First-principles data

At the LDA on r²SCAN+rVV10 geometries level, a Pbcn ZrO2 (110) slab in vacuum (3 cation layers) (Miller indices referred to a 5.0 × 5.6 × 5.2 Å cell, clean surface) (remark: not checked against measurements) shows an energy of the crystal that it was cut from relative to the bulk monoclinic (P21/c) phase of 198.1 meV per cation.

According to r²SCAN-D4//ωB97X-D3(BJ), gaseous RhO(OH)2 (name: dihydroxooxorhodium) (remark: not checked against measurements; a ground state's spin is unsure) has an adiabatic ionization energy of 9.76 eV, an adiabatic electron affinity of 1.77 eV and an anion vertical detachment energy of 1.88 eV.

At the CCSD(T)//ωB97X-D3(BJ) level, the gas-phase EI fragmentation SeOCl + e⁻ → [SeCl]⁺ + O + 2e⁻ (remark: not checked against measurements) shows a thermochemical threshold energy at 0 K of 13.25 eV.

According to optB88-vdW//rev-vdW-DF2, the cyclo[C(CC)CHCHC(CH)CHCH] surface species on ruthenium (0001) (remark: the same calculation in rev-vdW-DF2 missed its lab check) has a formation energy (against CH4(g) and H2(g)) of 8.86 eV.

According to r2SCAN meta-GGA, Ar on Ru's site in RuAl (space group Pm-3m) (remark: not checked against measurements; may not be converged with the cell's size) has a formation energy relative to that of Ar's most stable site (extreme Ru-rich limit, where a native defect costs no energy) of 0.00 eV, a formation energy relative to that of Ar's most stable site (extreme Al-rich limit, where a native defect costs no energy) of 0.00 eV and a formation energy relative to that of Ar's most stable site (chemical potentials midway between their two extremes) of 0.00 eV.

At the r²SCAN+rVV10//rev-vdW-DF2 level, the reaction SiHOC(CH3)(CHC(CH3)(O))* → acac* + SiH* on Ir(111) (acac: acetylacetonate) (remark: the same calculation in rev-vdW-DF2 missed its lab check) shows an activation barrier from the adsorbed reactant of 0.68 eV.

At the rev-vdW-DF2//r²SCAN+rVV10 level, the reaction N-AlMe2* + H → N-AlMe(CH2)* + H2 (hydrogen abstraction by a radical; following N-H* + AlMe3 → N-AlMe2* + CH4; the grafted Al is bonded to one N and one NH2 of the surface) on AlN(10-10) slab whose top Al atoms each carry one NH2 and whose top N atoms each carry one H (A_cell = 0.93 nm²) (remark: not checked against measurements) shows a reaction energy (from the separated reactants to the separated products) of -0.38 eV, a reaction energy (from the separated reactants to the adsorbed products, before desorption) of -0.43 eV and a desorption energy of the gaseous product of 0.04 eV.

At the PBE0-D3(BJ)//ωB97X-D3(BJ) (ωB97X-V for some structures) level, a ligand-exchange intermediate for MoF5(g) + BH3(g) → MoHF4(g) + BH2F(g) (doublet, with both the old and the new bonds) (remark: not checked against measurements) shows an enthalpy at 298 K relative to the separated reactants of -80.8 kJ/mol.